Simulation summary

At the r2SCAN+rVV10 level, the reaction Al(NMe2)2* + F* + HNMe2(g) → Al(NMe2)3* + HF(g) at a top Al atom (originally bonded to 6 F) on α-AlF₃(011̄2) at its sixfold-coordinated site (1.92 nm² surface cell) (remark: not checked against measurements; a state may be metastable) shows a reaction energy of ligand uptake of 1.30 eV.
At the ωB97M-V//r2SCAN+rVV10 level, the reaction Zr(SCH3)3* + CH3SH(g) → Zr(SCH3)4* + H* (on O) at a top Zr atom (originally bonded to 6 O) on adsorbate-free m-ZrO₂(1̄11) (1.33 nm² surface cell) (remark: not checked against measurements; a state may be metastable) shows a reaction energy of ligand uptake of -0.91 eV.
At the RPBE//r2SCAN+rVV10 level, the reaction Hf(OCH3)3* + F* + Si(CH3)3(OCH3)(g) → Hf(OCH3)4* + SiF(CH3)3(g) at the added Hf atom (originally bonded to 6 F) on HfF₄(100) plus one HfF₄ unit (1.52 nm² surface cell) (remark: not checked against measurements) shows a reaction energy of ligand uptake of 0.65 eV.
According to RPBE//r2SCAN+rVV10, the reaction Zr* + F* + Hdmae(g) → Zr(dmae)* + HF(g) (dmae = 2-dimethylaminoethoxide) at the added Zr atom (originally bonded to 6 F) on β-ZrF₄(100) decorated with a single ZrF₄ unit (1.54 nm² surface cell) (remark: not checked against measurements) has a reaction energy of ligand uptake of -0.38 eV.
At the rev-vdW-DF2//r2SCAN+rVV10 level, the reaction Ti(CF3COO)2* + CF3COOH(g) → Ti(CF3COO)3* + H* (on O) at a top Ti atom (originally bonded to 5 O) on clean anatase TiO₂ (101) slab (1.55 nm² surface cell) (remark: not checked against measurements; a state may be metastable) shows a reaction energy of ligand uptake of -0.85 eV.
According to ωB97M-V//r2SCAN+rVV10, the reaction Mg* + Cl* + CH3COOH(g) → Mg(CH3COO)* + HCl(g) at a top Mg atom (originally bonded to 5 Cl) on MgCl2(10-14) (1.56 nm² cell) (remark: not checked against measurements) has a reaction energy of ligand uptake of -0.27 eV.